{"formula": "amorphous Si64N36 at 2.281 g/cm³", "xc": "r²SCAN+rVV10", "remark": "a learned potential made the glass", "system pressure [GPa]": -5.0}